breakdown of W(C2H5)F2 already adsorbed on tungsten (110) into WF2* and C2H5*
functional: harmonic transition-state theory on rev-vdW-DF2
remark: this method missed its lab check on barriers
log10 of the forward rate constant in s⁻¹ at 200 °C: 7.4
log10 of the forward rate constant in s⁻¹ at 300 °C: 8.3
log10 of the forward rate constant in s⁻¹ at 400 °C: 9.0
base-10 logarithm of the per-site reverse rate constant in s⁻¹ at 300 °C and unit coverages: 5.3

Ru(0001) (clean surface), reaction HfCp(NMe2)3 → Hf(C5H5)(NMe2)2* + NMe2* (HfCp(NMe2)3 = (cyclopentadienyl)tris(dimethylamido)hafnium) at a full inhibitor layer of acetylacetone (enol) (bound by Hacac → C5H7O2* + ½ H2; 2.5 per nm²), 1.57 nm² slab cell, gas phase at 10 Pa
functional: transition-state theory on rev-vdW-DF2//r2SCAN+rVV10
remark: not checked against measurements; an unconfirmed saddle; the inhibitors move aside, over an unknown barrier; with estimated vibrations
log₁₀ of the net reaction rate per surface site (s⁻¹) at 150 °C, side reactions ignored: -29.4
log₁₀ of the net reaction rate per surface site (s⁻¹) at 250 °C, side reactions ignored: -25.1
log₁₀ of the net reaction rate per surface site (s⁻¹) at 350 °C, side reactions ignored: -22.3

gas-phase ion-pair formation e⁻ + Se(NH2)(OiPr) → Se(OiPr)⁺ + NH2⁻ + e⁻
functional: CCSD(T)//ωB97X-D3(BJ)
remark: not checked against measurements
reaction threshold energy from thermochemistry at 0 K: 10.26 eV

glassy ZrSiO4, reaction Si-O + H2O → Si-OH + H-O of one molecule with one Si-O bond, scission of one typical 1.64 Å bond, first shell of attacked Si: 4 O, of departing O: 1 Si + 2 Zr, O-centered angles involving this bond 113° and 132°
functional: PBE0-D3(BJ) on r2SCAN+rVV10 geometries
remark: a learned potential made the glass
calculated zone-centre energy gap of the cell prior to the molecule's arrival: 6.17 eV
calculated zone-centre energy gap of the cell before the neighbouring molecule reacts: 6.24 eV
calculated product-state energy gap of the cell at the Gamma point: 6.08 eV

amorphous InGaZnO4 of low density (5.53 g/cm³), H on metal at interstitial H (charge -1)
functional: LAK on r2SCAN geometries
remark: such values missed their lab check, which had only other elements; a learned potential made the glass; some sites include a lasting rearrangement of the glass; most sites probably have a lower form
mean abs(C_Q) for ²H over 31 sites: 0.059 MHz
²H C_Q magnitude (min. of 31 sites): 0.030 MHz
maximum magnitude of the ²H quadrupolar coupling constant C_Q over 31 sites: 0.090 MHz
²H C_Q magnitude std. dev. (1σ, 31 sites): 0.017 MHz
size of the quadrupole coupling C_Q of ²H (mean over the 3 sites where it's bonded to 1 Ga): 0.085 MHz
size of the quadrupole coupling C_Q of ²H (mean over the 3 sites where it's bonded to 1 Ga and 1 Zn): 0.071 MHz

SiCl3CH3 adsorbed on Si-terminated MnP-type RhSi(011) (axes b < a < c)
functional: detailed balance with unit sticking on rev-vdW-DF2
remark: this method missed its lab check on binding energies
log10(k_des/s⁻¹) at 200 °C: 11.6
log10(k_des/s⁻¹) at 300 °C: 12.3
log10(k_des/s⁻¹) at 400 °C: 12.8

tetragonal (P42/nmc) ZrO2 with La on 6.25% of the cation sites and compensating vacancies on 1.56% of the O sites, clamped to the polar phase's (111) plane at -2% biaxial strain, in its own lowest orientation, one quasi-random Zr30La2O63 cell
functional: GGA-PBEsol
remark: not checked against measurements
mean optical dielectric constant: 5.50

MoO2(HBr)(NH2)/β-Mo2N(001) (mixed Mo/N termination)
functional: rev-vdW-DF2
remark: this method missed its lab check; some starts fell apart, so it may be short-lived
reaction energy of formation from solid molybdenum and the gases HBr, NH3, H2O and H2: -3.56 eV

an adatom of Ni on free-standing monolayer 2H-MoS2
functional: HSE
remark: a hybrid suits the metal reservoir poorly; not checked against measurements
defect formation energy in the neutral charge state, with the Ni chemical potential set by fcc Ni: 1.49 eV

Mo2CoB2 (space group Immm)
functional: LAK
remark: not checked against measurements
AFS (sum of spin-up and spin-down): 29.8 Å⁻²
Fermi velocity averaged over the Fermi surface: 3.88 ×10⁵ m/s
DOS at EF: 0.546 states/(eV atom)

TiC (space group Fm-3m), Cu on C's site, rich limits set by the pure elements or spontaneous vacancies, ignoring other compounds
functional: r²SCAN
remark: not checked against measurements
E_sol(Cu), Ti-rich, μ_Cu = E_bulk(Cu): 2.67 eV
E_sol(Cu), C-rich, μ_Cu = E_bulk(Cu): 3.47 eV

amorphous Al2O3 with 7.2 OH per nm², reaction [C6H6N]* + AlMe2(OiPr) → Me* + [C6H6N]AlMe(OiPr) (AlMe2(OiPr) = isopropoxodimethylaluminium) at a full inhibitor layer of aniline (bound by aniline + OH* → C6H6N* + H2O; 4.5 per nm²), 1.11 nm² cell, gas at 10 Pa
functional: transition-state theory on rev-vdW-DF2//r2SCAN+rVV10
remark: not checked against measurements; a higher saddle may lie on the way; an unconfirmed saddle; one patch of a glass that a learned potential made; the slab has a lower form; with estimated vibrations
log₁₀ of the net reaction rate per surface site (s⁻¹) at 150 °C, side reactions ignored: -36.1
log₁₀ of the net reaction rate per surface site (s⁻¹) at 250 °C, side reactions ignored: -30.2
log₁₀ of the net reaction rate per surface site (s⁻¹) at 350 °C, side reactions ignored: -26.1

wurtzite Ga0.75Sc0.25N doped with 12.5% Y on the cation sites, stress-free, one Ga30Sc12Y6N48 SQS, homogeneous ferroelectric reversal along the path through the layered-hexagonal nonpolar reference
functional: GGA-PBEsol
half the switched polarization along c: 106.9 μC/cm²

bare β-Si3N4(0001), Cl atom (bonded to Al, and to Si of the surface; one of 2 alike) of intact adsorbed AlCl3, coverage 0.67 per nm²
functional: PBEsol ΔSCF on r2SCAN+rVV10 geometries
remark: not checked against measurements; the surface is metastable, as it has a lower form; at best metastable, as a reacted form is lower
Cl 2p3/2 binding energy shift relative to Cl bonded to Al in gas-phase AlCl3: -0.09 eV

a free-standing (011) film of 8 cation layers cut from polar orthorhombic (Pca21) ZrO2, polar axis c, with 1 × (OH⁻ added on the positive face and H⁺ added on the negative face) per 38 Å² cell
functional: one-shot HSE06 on r2SCAN+rVV10 orbitals and geometries
remark: this method missed its lab check; sensitive to the arrangement of H; the k-mesh can miss a band edge
ionisation energy I from bulk Ev at the surface with positive bound charge: 8.01 eV
ionization energy from the bulk VBM at the negative polar surface: 6.87 eV

(101)-oriented α-cristobalite SiO2 with surface Si–H species at an areal density of 4.9 nm⁻², reaction Si-H* + MoCl5 → Si-Cl* + MoHCl4, 1.63 nm² slab cell, gas phase at 10 Pa
functional: transition-state theory on r2SCAN+rVV10
remark: this method missed its lab check on sticking probabilities
log₁₀ of the net reaction rate per surface site (s⁻¹) at 150 °C, side reactions ignored: -5.8
log₁₀ of the net reaction rate per surface site (s⁻¹) at 250 °C, side reactions ignored: -4.9
log₁₀ of the net reaction rate per surface site (s⁻¹) at 350 °C, side reactions ignored: -4.2
log₁₀ of the net reaction rate per surface site (s⁻¹) at 450 °C, side reactions ignored: -3.7

oxygen vacancy (V_O) in amorphous indium gallium zinc oxide with In:Ga:Zn = 2:1:2, structure 7, 161 atoms per cell
functional: DD-PBE0 + transition-state theory with r2SCAN prefactors
remark: a learned potential made the glass; not checked against measurements; the highest saddle's energy is only estimated
log10 diffusion coefficient (cm²/s) of the defect with charge +2 at T = 100 °C: -19.4
log10 diffusion coefficient (cm²/s) of the defect with charge +2 at T = 200 °C: -15.3
log10 diffusion coefficient (cm²/s) of the defect with charge +2 at T = 300 °C: -12.8
log10 diffusion coefficient (cm²/s) of the defect with charge +2 at T = 400 °C: -11.0

4-layer stack of WSi2N4 in AbBcBbA BcCaCcB CaAbAaC AbBcBbA stacking, site order: bottom to top, uppercase = anion
functional: HSE06-D3(BJ) on r2SCAN+rVV10 geometries
remark: not checked against measurements
change in electrostatic potential from the bottom vacuum to the top vacuum: 388.0 mV
OOP 2D polarization (positive when pointing up): 3.435 pC/m

wurtzite Al0.67Sc0.33N doped with 8.33% La on the cation sites, (0001) film, εxx = εyy = 0%, single SQS cell (Al28Sc16La4N48)
functional: r2SCAN+rVV10
volume/cation: 24.47 Å³
ratio of the c to the a lattice parameter: 1.531
ū (cell-averaged internal parameter): 0.3964
(σxx + σyy)/2 with z along the plane normal, tensile positive: 0.0 GPa

interstitial Cl atom beneath the C54-TiSi2(111) surface with Si termination, axes a < b < c, 1.5 Cl atoms/nm², most stable site 2.15 to 4.3 Å deep
functional: rev-vdW-DF2
remark: the clean surface is partly reconstructed; metastable, as a structure with a displaced host atom lies over 1 eV lower
vertical position of Cl above the clean surface's outermost atoms: -2.96 Å
Cl–Si nearest-neighbour distance: 2.32 Å
Cl–Ti nearest-neighbour distance: 2.39 Å
net Bader charge of Cl: -0.96 e

Ir(111), with a quarter layer of O in fcc hollows (2×2), reaction Ru(EtCp)2 → C14H17Ru* + H* (dissociative adsorption), 1.02 nm² supercell
functional: RPBE//r2SCAN+rVV10
remark: not checked against measurements
ΔE_ads before reaction (negative if bound): 0.48 eV
overall reaction energy, from the separated reactants to the product: 1.20 eV
reaction energy at the most stable site found, from separated reactants to product: 1.04 eV

amorphous In-Ga-Zn oxide (In:Ga:Zn = 3:2:1), O atom (neighbours In at 2.11 Å (which has 5 O), In at 2.11 Å (4 O), In at 2.16 Å (6 O); 2.92 Å from the defect) at an O vacancy (charge +1; the missing O was bonded to 2 In and 1 Ga; nearest metals In at 1.8 Å, In at 2.1 Å, Ga at 2.3 Å, In at 3.0 Å and Ga at 3.4 Å)
functional: HSE06 on r2SCAN geometries
remark: a learned potential made the glass; it may ionize in a larger cell; this form is never the stable one in HSE06
local s spin magnetization inside the PAW sphere: 0.006 electrons
on-site p spin magnetisation within the PAW radius: 0.066 electrons

Al/Ir-terminated IrAl(110) with one Ir atom 0.3 Å below the surface replaced by Sn
functional: rev-vdW-DF2
remark: this method missed its lab check on pure metals
E_sub (Sn replacing Ir, solid α-Sn and solid Ir references): 0.64 eV
energy of segregation from the corresponding site 4.4 Å deep to this site (negative if favorable): -3.33 eV

Mo5Si3 (space group I4/mcm), substitutional C (C_Mo) in the off-centre configuration, Mo-16k site
functional: RPBE + defect scattering theory
remark: not checked against measurements
direction-averaged residual resistivity per atomic percent in the dilute limit: 48.1 μΩ cm per at.%